DFT results

Calculations on an interstitial phosphorus atom in Hf3GaC [#63] with r²SCAN (remark: with one C atom pushed out of its site) yield a ΔV on adding one P atom of 17.7 Å3.
Calculations on an interstitial phosphorus atom in SrMg8Ga4 [#139] with r²SCAN yield a ΔV on adding one P atom of 23.6 Å3 and a change in total magnetic moment of the cell on adding one P atom of 0.00 μ_B.
With r²SCAN, we obtain for an interstitial phosphorus atom in Sc6IrO12 [#148] a ΔV on adding one P atom of 9.8 Å3 and a change in total magnetic moment of the cell on adding one P atom of 0.00 μ_B.
With r²SCAN, we obtain for an interstitial phosphorus atom in Ni5B2 [#15] a ΔV on adding one P atom of 13.0 Å3 and a change in total magnetic moment of the cell on adding one P atom of 0.00 μ_B.
Calculations on interstitial P in AlRuO4 [P21/c] with r²SCAN yield a ΔV on adding one P atom of 14.8 Å3 and a change in total magnetic moment of the cell on adding one P atom of 1 μ_B.
With r²SCAN, we obtain for an interstitial phosphorus atom in ScFeB4 [#55] (remark: with one B atom pushed out of its site) a ΔV on adding one P atom of 16.5 Å3.